Computed values

compound  space group  method  result
Ag7SiF12  R-3  DFT (r2SCAN)  principal EFG component V_zz at the Si site -0.20 ×10²¹ V/m²; η_Q(Si) 0.00
SrRhC2  Amm2  DFT (r2SCAN)  unscreened Drude plasma energy 3.37 eV; minimum unscreened plasma energy over polarizations 0.30 eV; ħω of the lowest plasmon 1.11 eV; threshold photon energy ħω_ib for interband absorption 1.26 eV; transparency window width above the plasmon energy 0.15 eV; solar energy absorption of an opaque layer 58 %